Compound & Symmetry & Method & Magnetic moment [μ_B/atom] \\
\hline
BaAc$_2$O$_4$ & I-42d & DFT (r2SCAN) & 0.00 \\
Lu7TiPt16Cu8 & P4/mmm & DFT (r2SCAN) & 0.00 \\
Zn$_2$NCl & Pna2$_1$ & r²SCAN+rVV10 & 0.00 \\
RbCa$_5$Nb$_6$O$_{19}$ & Pmc2$_1$ & DFT (r2SCAN) & 0.00 \\